## gas-phase ligand exchange Pt(CH3)3Cp + SiH3N(CH3)2 → Pt(N(CH3)2)(CH3)2Cp + SiH3CH3
r2SCAN-D4//ωB97X-D3(BJ) results
remark: not checked against measurements
enthalpy of reaction at 298 K: 62.2 kJ/mol

## cubic Y2O3 (Ia-3), In migration by the vacancy mechanism, path: the lowest for long-range travel, on Y's site, paired with a vacancy of Y, charge -3
DFT (PBEsol) results
remark: a rival form or path lies close; not checked against measurements
migration volume (positive if pressure raises the barrier): -0.3 Å³
strain derivative of the migration barrier for biaxial strain in the (001) plane (tensile positive), minimum over orientations: -117 meV/%
dE_m/dε for in-plane biaxial strain, (001) plane (ε > 0 in tension, max. over orientations): 129 meV/%
smallest signed change in migration barrier per unit tensile strain over all orientations, uniaxial stress along [110]: -118 meV/%
largest (most positive) strain coefficient of the migration energy among orientations, under uniaxial tension along [110]: 84 meV/%

## Zr diffusion in bulk hcp Ru
DFT (PBEsol) results
remark: the same calculation in r2SCAN missed its lab check
substitutional zirconium energy relative to the most stable zirconium state there: 0.00 eV
substitutional zirconium–ruthenium vacancy pair energy relative to the most stable zirconium state there: 2.60 eV

## monoclinic ZrO2 (No. 14), Mg-Ta pair (Mg_Zr–Ta_Zr), charge -2, spin 1/2, about C1 symmetry, nucleus: Zr with 7 O at 2.06 to 2.28 Å, 3.45 Å from the atom with the most spin
PBEsol on HSE06 geometries results
spin-up minus spin-down electron count in the atom's Voronoi cell: 0.021 electrons

## clean wurtzite ZnO(10-10), I atom (in H2ISi; bonded to Si, and to Zn of the surface) of reacted SiH2I2 (split into H2ISi (on O and Zn) and I (on Zn)), surface coverage 0.75 nm⁻²
PBEsol ΔSCF on r2SCAN+rVV10 geometries results
remark: its lab check passed, but had no case like this; other products may be lower
I 3d5/2 binding energy (referenced to the vacuum level of the adsorbate-free surface, calibrated to one measured line): 625.77 eV

## (111)-oriented polar orthorhombic ZrO2 (space group Pca2_1) between short-circuited (0001)-oriented ruthenium electrodes, 6 cation planes thick, hcp Ru strained to fit the film, abrupt single-domain model, polarization counted from cubic fluorite, with 1 O added for each outermost cation at its top interface, polarized away from the top interface
LDA on r2SCAN+rVV10 geometries results
remark: not checked against measurements
out-of-plane electric field Ez inside the film (negative if antiparallel to P): -3.0 MV/cm

## β-Ga2O3 (No. 12), Ti-vacancy pair (Ti_Ga–V_O), with the Ga site 6-coordinated by O (⟨d⟩ = 2.00 Å) and the O site 3-coordinated by Ga (⟨d⟩ = 1.87 Å), net spin moment 0 μ_B at q = +1, 1 μ_B at q = 0
DD-r2SCAN results
remark: the pair isn't bound at some charges; such values missed their lab check
classical (Franck-Condon) emission energy for radiative electron capture at charge +1: 0.51 eV
vertical optical ionization energy, electron to the conduction band, initial charge state 0: 2.88 eV

## a-GaZnO (Ga:Zn = 1:5), Zn atom (bonded to 4 O; 3.97 Å from the defect) (the higher in coupling of 2 such) at an O vacancy (charge 0; the missing O was bonded to 1 Ga and 3 Zn; nearest metals Zn at 1.4 Å, Zn at 1.8 Å, Zn at 1.9 Å, Ga at 3.0 Å and Zn at 3.4 Å)
LAK on r2SCAN geometries results
remark: such values missed their lab check; a learned potential made the glass; includes a lasting rearrangement of the glass
⁶⁷Zn C_Q: -11.7 MHz

## Pd_4 on single-layer MoSe2, lowest total energy among the structures sampled, no cluster-surface reaction
DFT (PBEsol) results
remark: the same calculation in r2SCAN+rVV10 missed its lab check
Eb/n relative to isolated adatoms (positive = attractive): 0.24 eV
binding energy of one atom to the rest of the adsorbed cluster, relative to an isolated adatom (positive if bound): 0.49 eV
energy per atom relative to the bulk metal: 1.61 eV
binding energy per atom relative to free atoms (positive = bound): 2.83 eV
energy to split into supported clusters of 2 and 2 atoms: 0.79 eV

## a-GaZnO (Ga:Zn = 5:1), O atom (neighbours Ga at 1.91 Å (which has 4 O), Ga at 1.92 Å (4 O), Ga at 1.95 Å (5 O); 1.63 Å from the defect) at an O vacancy (charge +2; the missing O was bonded to 2 Ga and 1 Zn; nearest metals Ga at 1.8 Å, Zn at 2.4 Å, Ga at 2.5 Å, Ga at 3.2 Å and Ga at 3.5 Å), smeared by 1 eV, energy axis anchored to the peak position measured for ZnO
r2SCAN with a full core hole results
remark: such values missed their lab check; a learned potential made the glass
O K-edge absorption threshold (taken at a cross-section of 0.25 Mb): 532.50 eV
O K-edge XAS centroid (528–548 eV): 538.75 eV
X-ray absorption peak energy Ep (O K edge, 1st of 3 peaks): 534.0 eV
energy position of oxygen K-edge XANES peak 2 of 3: 537.2 eV
position of the 3rd of 3 oxygen K-edge X-ray absorption peaks: 540.3 eV

## BF3 adsorbed on bare monoclinic HfO2(001), coverage 0.95 per nm², reacted: split into BF2 (on Hf and O) and F (on Hf), 1 B-F bond opened
ωB97M-V//r2SCAN+rVV10 results
remark: not checked against measurements; the surface is metastable, as it has a lower form; other products may be lower
energy of reactive adsorption from the gas phase, negative for exothermic adsorption: -4.41 eV

## ordered Hf0.5Zr0.5O2 (No. 7), C-Y pair (C_O–Y_Zr), polar orthorhombic phase, Hf and Zr in alternate (001) planes, charge +1, at a 3-fold site of O, C1 symmetry, atom: the defect's C, with 2 O, 2 Hf and 1 Y as neighbours
r2SCAN meta-GGA results
largest eigenvalue of the on-site force-constant matrix (all other atoms held fixed): 30.5 eV/Å²
on-site force constant along the intermediate principal axis (all other atoms fixed): 17.1 eV/Å²
on-site IFC (softest axis, other atoms fixed): 13.1 eV/Å²

## Al(CH3CH(CH2)CH3)3 adsorbed on Al-terminated RuAl(100) precovered with 1.9 CH3CH(CH2)CH3 per nm², 1.61 nm² cell
optB88-vdW//rev-vdW-DF2 results
remark: the same calculation in rev-vdW-DF2 missed its lab check on clean surfaces
adsorption energy ΔE_ads (exothermic negative): -1.92 eV
ΔΔE_ads vs. clean surface (positive = weaker binding): -0.15 eV

## amorphous In2O3 capped with amorphous HfO2, added Al atom (bonded to 4 O at 1.75 to 1.82 Å; 3.3 Å into the amorphous In2O3 from the interface) at Al on In's site with added H (charge +3; 4.1 Å into the amorphous In2O3 from the interface) in a stack
r2SCAN ΔSCF on HSE06 geometries results
remark: atoms' shifts narrowly missed their lab check; one small model of the interface; includes a wider rearrangement of the stack
Al 2p peak position (binding energy, amorphous In2O3 VBM at zero, calibrated to one experimental peak): 71.96 eV

## BN (F-43m), Co on B's site, charge +1, spin 1/2, about Cs symmetry, nucleus: Co with 4 N at 1.74 to 1.75 Å, part of the defect and with the most spin
PBEsol on HSE06 geometries results
remark: transition-metal guests' couplings missed their lab check; the orbital term is left out, and may be large
⁵⁹Co Fermi contact coupling constant: -59.4 MHz
⁵⁹Co anisotropic HFCC T (A∥ = a_iso + 2T): -135 MHz

## single nitrogen atom on a suspended graphene membrane with one six-membered ring removed and the 6 pore-rim atoms replaced by oxygen
r2SCAN+rVV10 results
remark: not checked against measurements; roughly relaxed, and needn't be a minimum or a saddle
energy with respect to the isolated atom, constrained at the neck of the widest channel: 0.02 eV

## amorphous InGaZnO4 surface with OH at an areal density of 6.9 nm⁻², Si atom (in ClH2OSi; bonded to H, O and Cl, and to O of the surface) of the adsorbed product of the step O-SiHCl2* + H2O → O-SiHCl(OH)* + HCl (earlier: SiHCl3 binds at O-H and loses Cl as HCl), surface coverage 0.86 nm⁻²
HSE06 ΔSCF on r2SCAN+rVV10 geometries results
remark: not checked against measurements; one small patch, and a learned potential made the glass; the surface is metastable, as it has a lower form; the product may have lower forms
shift in silicon 2p3/2 binding energy from that of silicon bonded to H and 3 Cl in SiHCl3 vapour: -2.64 eV

## amorphous SiO2 (4.1 F nm⁻²), etch step (*O)3SiF + H(g) → (*O)2SiHF + *O• (H• breaking the Si-O back bond, from the Si side), initial bond lengths at one Si site: Si–F 1.56 Å, Si–O 1.61, 1.62, 1.63 Å, cell area 1.45 nm²
transition-state theory on HSE06-D3(BJ)//r2SCAN+rVV10 with a ωB97M-V cluster correction results
remark: r2SCAN+rVV10 missed its lab check on barriers; one patch of a glass that a learned potential made; one site of one small amorphous model; semilocal DFT tends to lower or remove radicals' barriers; the surface is metastable, as it has a lower form
log10 of the rate per empty site in s⁻¹ for gas-phase reactant at 1 Torr crossing the barrier at 25 °C: -43.0
log10 of the rate per empty site in s⁻¹ for gas-phase reactant at 1 Torr crossing the barrier at 250 °C: -22.3
log10 of the rate per empty site in s⁻¹ for gas-phase reactant at 1 Torr crossing the barrier at 600 °C: -11.3

## NH2NH on the (111) face of iridium precovered by N,N′-dimethylacetamidinate at 2.5 per nm², 1.61 nm² cell, Me-amd: N,N'-dimethylacetamidinate
rev-vdW-DF2 results
remark: this method missed its lab check on clean surfaces
E_f (vs. NH3(g), H2(g)): 0.91 eV

## CH3-terminated Si(111) (one CH3 per top-layer Si), etch step (*Si)3Si(CH3) + HF(g) + HF(g) → (*Si)3SiF + CH4(g) + HF(g) (HF replacing CH3, with a second HF as the proton's relay), A_cell = 1.15 nm²
rev-vdW-DF2//r2SCAN+rVV10 results
remark: r2SCAN+rVV10 missed its lab check on barriers; a lower path may exist
intrinsic activation barrier (referenced to the adsorbed reactants): 1.94 eV
TS energy relative to isolated reactants: 1.47 eV
transition-state energy relative to the adsorbed products: 3.25 eV

## 2H-MoTe2 (P63/mmc) with As on 1.56% of the Te sites (4.1×10²⁰ cm⁻³), bulk layered crystal, periodic array of neutral dopants, at the undoped r2SCAN+rVV10 lattice, no spin-orbit coupling
r2SCAN on r2SCAN+rVV10 geometries results
remark: not checked against measurements
mag. moment/dopant: 0.38 Bohr magnetons
local magnetic moment of As: 0.04 Bohr magnetons
spin moment on the atoms adjacent to As: 0.09 Bohr magnetons

## the gas-phase dissociative electron attachment e⁻ + MoOCl(NEtMe) → MoO(NEtMe)⁻ + Cl
CCSD(T)//ωB97X-D3(BJ) results
remark: not checked against measurements; some of this molecule's thresholds have a large triples correction; a ground state's spin is unsure
thermochemical threshold at 0 K: 3.57 eV

## CH3CO adsorbed on Rh(111) precovered with 11.9 O per nm², 1.01 nm² cell
r2SCAN+rVV10//rev-vdW-DF2 results
remark: the same calculation in rev-vdW-DF2 missed its lab check on clean surfaces; the slab's lower magnetic state isn't used
ΔEf (vs. CH4(g), H2O(g), H2(g)): 2.36 eV
ΔΔE_ads vs. clean surface (positive = weaker binding): 0.82 eV

## bare amorphous Al2O3, In atom (in C2H6In; bonded to 2 C, and to 2 O of the surface) of reacted InMe3 (split into C2H6In (on O) and CH3 (on Al)), coverage 0.90 per nm²
PBEsol ΔSCF on r2SCAN+rVV10 geometries results
remark: its lab check passed, but had no case like this; one small patch, and a learned potential made the glass; its calibration, in a metal, may not carry over; other products may be lower
In 3d5/2 binding energy (referenced to the vacuum level of the adsorbate-free surface, calibrated to one measured line): 450.37 eV

## amorphous InGaZnO4 capped with amorphous Al2O3, O vacancy with 2 N in place of 2 O beside it (charge +2; 0.6 Å into the amorphous Al2O3 from the interface; nearest its centre are N at 0.5 Å, N at 1.1 Å and Al at 1.8 Å) in a stack
PBEsol on HSE06 geometries results
remark: atoms' shifts narrowly missed their lab check; one small model of the interface; includes a wider rearrangement of the stack; an unsure alignment; atoms move off their sites
defect-induced O 1s core-level binding-energy shift without final-state effects, for an individual atom 4.2 Å from the defect centre: 0.68 eV

## F⁻ attack on a Si(OSiH3)(OH)2-OSiH3 cluster representing SiO2 with Si–O bond rupture in aqueous medium, 4 additional explicit water molecules, 1 M etchant, associative mechanism
PBE0-D3(BJ)/SMD//B3LYP-D4 results
remark: this method missed its lab check
Gibbs free energy of association of the separated reactants into the reactant complex at 25 °C: 4.9 kJ/mol
ΔG of TS1 for Si-F bond formation at 25 °C with respect to the separate reactants: 44.7 kJ/mol
ΔG(INT) vs. separated reactants (adduct, 25 °C): 27.6 kJ/mol
free energy of the second transition state (Si–O bond breaking) relative to the isolated reactants at 25 °C: 60.7 kJ/mol
Gibbs free energy of the product complex relative to the separated reactants at 25 °C: 21.3 kJ/mol

## hexagonal TaN (No. 187), Y impurity, Δμi ≤ 0 and vacancy E_f ≥ 0 as the only bounds on the rich limits, no limits from other compounds
PBEsol on r2SCAN geometries results
remark: the same calculation in r2SCAN missed its lab check
activation energy for Ta-vacancy-mediated diffusion at equilibrium under Ta-rich conditions, referenced to the most stable site: 6.70 eV
activation energy for Ta-vacancy-mediated diffusion at equilibrium under N-rich conditions, referenced to the most stable site: 4.03 eV

## Co (P63/mmc), in hydrostatic tension
DFT (PBEsol) results
3B (3 × bulk modulus): 738 GPa

## O vacancy near the interface between monoclinic HfO2(001) and amorphous SiO2, HfO2 on top, 2.2 Å into the amorphous SiO2 from interface 1, total charge 0, reaction: among the atoms of Si-Si + NH3, a step that breaks Si-Si and N-H and forms Hf-O, Hf-N, Hf-O, Si-O and Si-H
HSE06 + transition-state theory with a kT/h prefactor results
remark: one path at one site in one model; a more direct path may be much lower; not checked against measurements
log10 of the ZPE-corrected forward rate constant in s⁻¹ at 125 °C: 3.8
log10 of the ZPE-corrected forward rate constant in s⁻¹ at 400 °C: 7.8
log10 kr (s⁻¹, ZPE-corrected, T = 125 °C): -25.9
log10 kr (s⁻¹, ZPE-corrected, T = 400 °C): -9.8

## Ti diffusion along the Σ3 (111)[1-10] symmetric tilt grain boundary in bcc W
RPBE results
remark: the same calculation in r2SCAN missed its lab check
substitutional titanium energy relative to the most stable titanium state there: 0.00 eV
substitutional titanium–tungsten vacancy pair energy relative to the most stable titanium state there: 1.26 eV
energy of interstitial or interstitialcy Ti above the most favourable Ti configuration there: 0.93 eV

## amorphous phase of GeO2, reaction Ge-O + HBr → Ge-Br + H-O of one molecule with one Ge-O bond, minimum from a search over such bonds
r2SCAN on r2SCAN+rVV10 geometries results
remark: barely checked against measurements; a learned potential made the glass; probably about 0.2 eV too low, to judge by coupled cluster on molecules; the attacked bond doesn't fully break; a higher saddle may lie on the way
transition state energy ETS (referenced to the free gas and pristine glass): 0.25 eV

## short-circuited ZrN(111)/Zn0.67Mg0.33O(0001)/ZrN(111) capacitor with a wurtzite film and N-terminated electrodes, 8-cation-layer film, minority cations ordered in zigzag chains, rocksalt ZrN electrodes strained to the film lattice, monodomain with sharp interfaces, at the contact where P points toward the electrode
r2SCAN+rVV10 results
remark: not checked against measurements; an electrode reconstructed
interface distance d from the film's terminal cations to the electrode's first atomic layer: 2.04 Å
first-layer buckling of the electrode: 0.00 Å
electrode Bader charge (half nearest the interface): -3.42 e/nm²
average net Bader charge of the outermost O in the film: -1.41 e
maximum O–cation rumpling at the film's termination (positive for O outward): -0.60 Å